Calculated properties

Compound; Space group; Case; Theory; Remark; Result; experimental value
BiS3Sb; -; 2D sheet, biaxial strain ε∥ = +2.4%; DFT-PBEsol; -; min. optical phonon freq. at Γ (imag. as negative) 45.27 cm-1; -
Ge7Pb; Amm2, #38; -; DFT-PBE; -; min. optical phonon freq. at Γ (imag. as negative) 33.09 cm-1; -
Cu3Co2Ni; P4/mmm; -; SevenNet-l3i5 (machine-learned potential); -; min. optical phonon freq. at Γ (imag. as negative) 98.60 cm-1; -
HfPtSi2; Pmmm, #47; -; PET-MAD-S 1.6 (machine-learned potential); doubtful; min. optical phonon freq. at Γ (imag. as negative) 49.17 cm-1; -
4H-silicon carbide; P6_3mc, #186; initial symmetry P63mc, configuration 1; PBE+D3(BJ); -; "min. optical phonon freq. at Γ (imag. as negative) 190.5 cm-1; mean clamped-ion dielectric constant 7.068"; electronic permittivity 6.78 (4H, along c)
S4SnV; P-3m1, #164; -; vdW-DF; -; min. optical phonon freq. at Γ (imag. as negative) -170.7 cm-1; -
delafossite CuO2Sc; R-3m, #166; strained +0.75% in shear between [11-20] and [1-100]; DFT-PBEsol; -; "min. optical phonon freq. at Γ (imag. as negative) 131.0 cm-1; mean clamped-ion dielectric constant 6.066; zero-frequency electronic refractive index (directional average) 2.463"; -
titania(B); -; under 4 GPa pressure; DFT-PBE; -; min. optical phonon freq. at Γ (imag. as negative) 119.6 cm-1; -